L11 CuPt, (01-12) surface plane, terminated by CuPt over CuPt / r2SCAN / direction-averaged surface stress (tensile positive) 3.0 N/m
FeCo3Ga2 (P-3m1), (0001) surface, ending in half a plane of Ga over Co and Ga / r2SCAN / direction-averaged surface stress (tensile positive) 1.2 N/m